Computed values

Crystal, Symmetry, Case, Theory, Remark, Result
La2CrGa6, Fm-3m, "(110) slab, film 9.4 angstroms in thickness", PBEsol+DMFT, not the ground state, largest long-lived d-shell local moment in the paramagnetic state 4.399 μB; maximum instantaneous local moment of a d shell 4.478 μB
Co2Pt2Cu, Imm2, "(010) slab, film 3.6 angstroms in thickness", GGA-PBEsol, -, electron work function 5.0 eV